formula  case  method  remark  total energy difference with respect to the Pca2_1 ferroelectric film [meV per formula unit]
monoclinic polymorph of Hf₀.₅Zr₀.₅O₂ (space group P21/c)  clamped to the polar phase's (001) plane at -1% biaxial strain, in its own lowest orientation, one quasi-random Hf16Zr16O64 cell  DFT-LDA  not checked against measurements  -36.1